Simulation summary

Crystal  System  Theory  Remark  Work-function-corrected Mo 3d5/2 BE shift (adsorbate-free surface Φ added) relative to Mo coordinated by 2 O and 2 Cl in gas-phase MoO2Cl2 [eV]  Initial-state ΔBE of Mo 3d5/2 (reference: Mo bonded to 2 O and 2 Cl in MoO2Cl2 vapor, work function of the adsorbate-free surface added) [eV]  Final-state (screening) part of the Mo 3d5/2 shift (relative to Mo bonded to 2 O and 2 Cl in gaseous MoO2Cl2, after adding the adsorbate-free surface's work function) [eV]
bare Ni(111)  Mo atom (in ClMoO2; bonded to 2 O and Cl, and to Ni of the surface) of the adsorbed product of the step MoO2Cl2 → MoO2Cl* + Cl*, coverage 1.20 per nm²  r2SCAN ΔSCF on r2SCAN+rVV10 geometries  not checked against measurements; the product may have lower forms; less sure for a transition metal in a compound  -5.16  -1.31  -3.85